DFT results

formula  symmetry  system  theory  remark  result
tantalum molybdenum chromium nitride Ta3Mo2Cr3N4  P4mm, No. 99  neutral Mo vacancy defect (site 1 of 2), 48-atom simulation cell, with respect to the elemental phases  PET-OMat-S (machine-learned potential)  -  formation enthalpy 2.73 eV
LaBi2O4I  P4/mmm  Pb substituting for Bi, 1 in 8  DD-r2SCANH  doubtful: the moment doesn't fit the electron count, so bands are partly filled on this k-mesh  calculated widest gap in the density of states around EF 2.204 eV; calculated E_LUMO − E_HOMO 0.000 eV; total spin moment per cell 0.750 μB; maximum local spin moment 0.121 μB
barium manganese nitride Ba3MnN3  P6_3/m, No. 176  (0001) surface plane, 5.4 Å thick film  PBEsol  -  surface energy per unit area 0.47 J m-2
Y3TaPt12  P4/mmm  neutral Y vacancy (site 2 of 2), 32-atom cell  r2SCAN  -  average outward displacement of the defect's nearest neighbors -0.083 Å; largest host-atom relaxation distance 0.182 Å
niobium iron germanide NbFeGe  Pnma, No. 62  (010) surface plane, 7.6 Å thick film  HSE06  -  calculated energy gap 0.00 eV
Au4Ga3Sn3  P3m1  neutral Au-on-Sn antisite (site 1 of 3), 40-atom cell, from the pure elements  r2SCAN  doubtful  formation enthalpy 0.20 eV
hafnium zirconium titanium telluride HfZr2TiTe8  P2/m, No. 10  -  r2SCAN  -  DOS within ~0.4 eV of EF 0.338 states/eV per atom
Zr2ZnIn  I4/mmm  -  PET-OMat-S (machine-learned potential)  -  formation energy from the elements -0.28 eV atom⁻¹
manganese nickel sulfide Mn5NiS8  I-4m2, No. 119  Mn-site Fe (4-fold site), 1 of 10 replaced  optPBE-vdW  -  DOS within ~0.4 eV of EF 0.585 states/eV per atom; spin polarization around the Fermi energy -20.89 %; total spin moment per cell 12.36 μB; maximum local spin moment 3.269 μB
MgIn12Sn3  P4/mmm  neutral Mg-on-In antisite (site 4 of 5), 32-atom cell, from the pure elements  SG4  doubtful: it includes the strain energy of another functional's geometry  formation enthalpy -0.08 eV
tantalum niobium carbide TaNb2C2  R-3m, No. 166  -  HSE06  -  DOS within ~0.2 eV of EF 0.270 states/eV per atom
InGaNAs  Cm, No. 8  (010) surface plane, 7.4 Å thick film  rev-vdW-DF2  -  CBM depth below vacuum 4.52 eV
YNiAl3  Pnma  (001) surface, 10.6 Å film  HSEsol  doubtful: it includes the strain energy of another functional's geometry  surface energy per unit area 1.89 J m-2
magnesium platinum silicide Mg4PtSi2  R-3m, No. 166  (11-20) surface plane, 4.4 Å thick film  HSE06  doubtful: it includes the strain energy of another functional's geometry  surface energy per unit area 0.86 J m-2
ZrSi3O8  Cmmm  neutral O vacancy (next to 3 Si), 24-atom cell, from the pure elements  SCAN  doubtful: it includes the strain energy of another functional's geometry  formation enthalpy 6.54 eV
Cs2TaBr6  P-3m1  (0001) surface, 12.5 Å film  MS0  -  E_vac − EF 3.37 eV
sodium manganese chloride Na2Mn3Cl8  R-3m, No. 166  Cl-site F (3-fold site), 1 of 16 replaced  LDA+U  -  total spin moment per cell 30 μB; maximum local spin moment 4.592 μB
Sc-Ni-Ga compound ScNiGa2  Cmcm, No. 63  (010) surface plane, 9.5 Å thick film  HSE06  -  E_vac − EF 3.37 eV
CaCu3Si4O12  Im-3, No. 204  -  r2SCAN+rVV10  -  formation energy from the elements -2.31 eV atom⁻¹
manganese chromium tantalum oxide MnCr2TaO8  Cmmm, No. 65  (010) surface plane, 9.6 Å thick film  LDA  not the ground state; doubtful: it includes the strain energy of another functional's geometry  surface energy per unit area 1.14 J m-2
francium sodium phosphide FrNa2P  Pmmn, No. 59  -  r2SCAN  -  volume per atom 32.8 Å³/atom
Pb4STe3  C2/m, No. 12  (100) surface plane, 21.8 Å thick film  HSE06@PBE  -  calculated minimum direct energy gap 1.226 eV
Nb4InC2P  P-6m2, No. 187  P-site As, 1 of 4 replaced  rVV10  -  ΔE_sub 0.83 eV
orthorhombic MgSiN2  Pna2_1, No. 33  Mg-site Y, 1 of 8 replaced  r2SCAN+rVV10  -  total spin moment per cell 1 μB